Calculated properties

gaseous ZnEtPh⁻, doublet, anion of: ethyl(phenyl)zinc / ωB97X-D3(BJ) (remark: the ion is at best metastable) / Hirshfeld atomic charge of Zn: 0.02 e / Hirshfeld fragment charge of C2H5: -0.47 e / Hirshfeld charge on the phenyl ligand: -0.55 e / Hirshfeld spin density on Zn: 0.69 / ethyl group Hirshfeld spin population: 0.17 / Hirshfeld spin population on the phenyl ligand: 0.15
gaseous ZnEt(NEtMe)⁺, doublet, cation of: ethyl(ethylmethylamido)zinc / ωB97X-D3(BJ) / Hirshfeld atomic charge of Zn: 0.60 e / Hirshfeld fragment charge of C2H5: -0.07 e / Hirshfeld fragment charge q(NEtMe): 0.47 e / Hirshfeld spin density on Zn: 0.04 / ethyl group Hirshfeld spin population: -0.01 / Hirshfeld fragment spin of the N-ethyl-N-methylamido moiety: 0.96
gaseous ZnMe(NEt2)⁻, doublet, anion of: (diethylamido)(methyl)zinc / ωB97X-D3(BJ) (remark: the ion is at best metastable) / Hirshfeld atomic charge of Zn: 0.03 e / sum of Hirshfeld atomic charges over the CH3 ligand: -0.42 e / Hirshfeld partial charge on the diethylamino group: -0.61 e / Hirshfeld spin density on Zn: 0.69 / sum of Hirshfeld atomic spin populations over the methyl ligand: 0.14 / diethylamido ligand spin population (Hirshfeld): 0.17
gaseous ZnEtF, name: ethylfluorozinc / ωB97X-D3(BJ) / Hirshfeld atomic charge of Zn: 0.57 e / Hirshfeld fragment charge of C2H5: -0.18 e / Hirshfeld atomic charge of F: -0.40 e
gaseous ZnEt(SiMe3), name: ethyl(trimethylsilyl)zinc / ωB97X-D3(BJ) / Hirshfeld atomic charge of Zn: 0.38 e / Hirshfeld fragment charge of C2H5: -0.26 e / Hirshfeld charge on the trimethylsilyl ligand: -0.13 e
gaseous ZnMe(NC4H8)⁻, doublet, anion of: methyl(pyrrolidino)zinc / ωB97X-D3(BJ) (remark: the ion is at best metastable) / Hirshfeld atomic charge of Zn: -0.01 e / sum of Hirshfeld atomic charges over the CH3 ligand: -0.42 e / Hirshfeld charge on the pyrrolidino ligand: -0.57 e / Hirshfeld spin density on Zn: 0.73 / sum of Hirshfeld atomic spin populations over the methyl ligand: 0.14 / Hirshfeld spin population on the pyrrolidino ligand: 0.13
gaseous ZnEt(OEt)⁻, doublet, anion of: ethoxo(ethyl)zinc / ωB97X-D3(BJ) (remark: the ion is at best metastable) / Hirshfeld atomic charge of Zn: 0.05 e / Hirshfeld fragment charge of C2H5: -0.45 e / Hirshfeld charge on the ethoxy ligand: -0.60 e / Hirshfeld spin density on Zn: 0.68 / ethyl group Hirshfeld spin population: 0.18 / sum of Hirshfeld atomic spin populations over the ethoxide ligand: 0.14
gaseous ZnCl(hmds), name: (bis(trimethylsilyl)amido)chlorozinc / ωB97X-D3(BJ) / Hirshfeld atomic charge of Zn: 0.56 e / Hirshfeld atomic charge of Cl: -0.31 e / Hirshfeld charge on the bis(trimethylsilyl)amido ligand: -0.25 e
gaseous Zn(OAc)⁺, singlet, cation of: (acetato)zinc / ωB97X-D3(BJ) / Hirshfeld atomic charge of Zn: 1.05 e / Hirshfeld charge on the acetato ligand: -0.05 e
gaseous ZnMe(CF3), name: methyl(trifluoromethyl)zinc / ωB97X-D3(BJ) / Hirshfeld atomic charge of Zn: 0.54 e / sum of Hirshfeld atomic charges over the CH3 ligand: -0.20 e / Hirshfeld charge on the CF₃ group: -0.34 e
gaseous ZnH(NMe2), name: (dimethylamido)hydridozinc / ωB97X-D3(BJ) / Hirshfeld atomic charge of Zn: 0.45 e / q_Hirshfeld(terminal H on central Zn): -0.16 e / dimethylamido ligand charge (Hirshfeld): -0.29 e
gaseous ZnEt(SH)⁻, doublet, anion of: ethyl(sulfanyl)zinc / ωB97X-D3(BJ) / Hirshfeld atomic charge of Zn: -0.06 e / Hirshfeld fragment charge of C2H5: -0.44 e / hydrosulphide ligand charge (Hirshfeld): -0.49 e / Hirshfeld spin density on Zn: 0.74 / ethyl group Hirshfeld spin population: 0.15 / Hirshfeld spin population on the sulfanyl ligand: 0.10